Computed values

compound	system	method	remark	ΔE_rxn [eV]
O₂Si≡Si• centre near the SiO2/Si(110) interface	1.4 Å into the amorphous SiO2 from interface 1, total charge 0, reaction: Si• + HF → Si-F + H	HSE	one path at one site in one model; the released atom ends up bonded, not free; not checked against measurements	-1.11